First-principles data

| Formula | System | Functional | Remark | Result |
|---|---|---|---|---|
| α-cristobalite SiO2(101) with a single-silanol density of 4.9 nm⁻² | reaction O-P(NMe2)2* + H2O → O-P(NMe2)(OH)* + HNMe2 (co-reactant's ligand exchange; following O-H* + P(NMe2)3 → O-P(NMe2)2* + HNMe2; the grafted P is bonded to one O of the surface), 1.63 nm² cell | HSE06-D3(BJ)//r2SCAN+rVV10 with a CCSD(T) cluster correction | r2SCAN+rVV10 missed its lab check on barriers; a higher saddle may lie on the way; a lower path may exist | E_a (from the adsorbed state) 1.91 eV; E(TS) − E(separated reactants) 1.15 eV; reverse barrier from the adsorbed products 1.86 eV |
| Ge(111), with one H on each top Ge atom | etch step (*Ge)2GeF2 + HCl(g) → (*Ge)GeClF2 + *GeH (HCl breaking the Ge-Ge back bond; once the site has reacted with 1 HF), 1.25 nm² cell | HSE06-D3(BJ)//r2SCAN+rVV10 | r2SCAN+rVV10 missed its lab check on barriers | energy barrier from the adsorbed reactants to the transition state 1.78 eV; ΔE‡ measured from the separated reactants 1.46 eV; reverse activation barrier 1.60 eV |
| Si(110), with one H on each top Si atom | etch step (*Si)(*SiH)2SiH + Br(g) → (*Si)(*SiH)2Si• + HBr(g) (Br• taking H), 1.25 nm² cell | r2SCAN+rVV10 | this method missed its lab check on barriers; no saddle was found; semilocal DFT tends to lower or remove radicals' barriers | energy barrier measured from the path's initial state 0.00 eV; overall barrier height (greatest energy of any state above any preceding one, desorption steps included) 0.31 eV |